compound; system; method; remark; vertical transition level relative to the a-Si3N4 valence band maximum, q = +2 → +1 [eV]; E_rel (q: +2 → +1, after the vertical transition) [eV]; mass-weighted structural difference between the equilibrium geometries in charge states +2 and +1 [amu^½ Å]
an O vacancy near the interface of SiO2 on Si3N4; 5.2 Å into the amorphous SiO2 from interface 2, at a site bonded to 2 Si; HSE06; "one site in one model; a metastable level; not converged with the cell's size; this method missed its lab check"; 3.65; 2.49; 4.1